First-principles data

Cu4 Hf1 Ir1 [F-43m, #216], Sc at the Hf position (Sc(Hf)), 1 in 4
functional: r²SCAN+SOC
energy of substitution: 0.29 eV

Ga1 Mg9 Sn2 [P4/mmm, #123], In at the Sn position (In(Sn)), 1 in 8
functional: OFR2
remark: doubtful: it includes the strain energy of another functional's geometry
energy of substitution: 0.22 eV